compound  symmetry  system  theory  min. optical phonon freq. at Γ (imag. as negative) [cm^-1]
MoB₂  P6₃/mmc  cell parameters taken from CrB₂  DFT (PBEsol)  137.7